{"compound": "Rb2OsBr6", "space_group": "#139", "system": "189Os Mössbauer spectroscopy", "method": "r2SCAN+rVV10", "quadrupole coupling eQV_zz at the Os site [mm/s]": 24.86, "electric field gradient Vzz at Os [×10²¹ V/m²]": 34.9, "electric field gradient asymmetry η at the osmium nucleus": 0.00}
{"compound": "RbOsOCl4", "space_group": "#12", "system": "189Os Mössbauer spectroscopy", "method": "r2SCAN+rVV10", "quadrupole coupling eQV_zz at the Os site [mm/s]": -26.93, "electric field gradient Vzz at Os [×10²¹ V/m²]": -37.8, "electric field gradient asymmetry η at the osmium nucleus": 0.22}
{"compound": "SrBiOsO6", "space_group": "P-31c", "system": "189Os Mössbauer spectrum", "method": "r²SCAN", "quadrupole coupling eQV_zz at the Os site [mm/s]": 8.27, "electric field gradient Vzz at Os [×10²¹ V/m²]": 11.6, "electric field gradient asymmetry η at the osmium nucleus": 0.00}
{"compound": "Ba4Os6O18Cl", "space_group": "I23", "system": "189Os Mössbauer spectrum", "method": "r²SCAN", "quadrupole coupling eQV_zz at the Os site [mm/s]": 7.81, "electric field gradient Vzz at Os [×10²¹ V/m²]": 11.0, "electric field gradient asymmetry η at the osmium nucleus": 0.10}
{"compound": "Y5Os2O12", "space_group": "C2/m", "system": "189Os Mössbauer spectrum", "method": "r²SCAN", "quadrupole coupling eQV_zz at the Os site [mm/s]": -26.13, "electric field gradient Vzz at Os [×10²¹ V/m²]": -36.7, "electric field gradient asymmetry η at the osmium nucleus": 0.86}
{"compound": "NaLiOsBr6", "space_group": "#163", "system": "189Os Mössbauer spectroscopy", "method": "r2SCAN+rVV10", "quadrupole coupling eQV_zz at the Os site [mm/s]": 25.23, "electric field gradient Vzz at Os [×10²¹ V/m²]": 35.4, "electric field gradient asymmetry η at the osmium nucleus": 0.07}
{"compound": "C12H8Cl2N2O2Os", "space_group": "Pc", "system": "189Os Mössbauer spectrum", "method": "r2SCAN+rVV10", "quadrupole coupling eQV_zz at the Os site [mm/s]": 26.09, "electric field gradient Vzz at Os [×10²¹ V/m²]": 36.6, "electric field gradient asymmetry η at the osmium nucleus": 0.07}
{"compound": "CaOsBr6", "space_group": "C2/m", "system": "189Os Mössbauer spectrum", "method": "r2SCAN+rVV10", "quadrupole coupling eQV_zz at the Os site [mm/s]": -25.96, "electric field gradient Vzz at Os [×10²¹ V/m²]": -36.4, "electric field gradient asymmetry η at the osmium nucleus": 0.06}
{"compound": "Tm5Os4Ge10", "space_group": "P4/mbm", "system": "189Os Mössbauer spectrum", "method": "r²SCAN", "quadrupole coupling eQV_zz at the Os site [mm/s]": -7.16, "electric field gradient Vzz at Os [×10²¹ V/m²]": -10.1, "electric field gradient asymmetry η at the osmium nucleus": 0.52}
{"compound": "Ag3OsBr2Cl6", "space_group": "#12", "system": "189Os Mössbauer spectroscopy", "method": "r2SCAN+rVV10", "quadrupole coupling eQV_zz at the Os site [mm/s]": -8.07, "electric field gradient Vzz at Os [×10²¹ V/m²]": -11.3, "electric field gradient asymmetry η at the osmium nucleus": 0.20}
{"compound": "Na2OsBr6", "space_group": "#14", "system": "189Os Mössbauer spectroscopy", "method": "r2SCAN+rVV10", "quadrupole coupling eQV_zz at the Os site [mm/s]": 24.38, "electric field gradient Vzz at Os [×10²¹ V/m²]": 34.2, "electric field gradient asymmetry η at the osmium nucleus": 0.16}
{"compound": "La2Os2Cl", "space_group": "P63/mmc", "system": "189Os Mössbauer spectrum", "method": "r2SCAN+rVV10", "quadrupole coupling eQV_zz at the Os site [mm/s]": 6.34, "electric field gradient Vzz at Os [×10²¹ V/m²]": 8.91, "electric field gradient asymmetry η at the osmium nucleus": 0.00}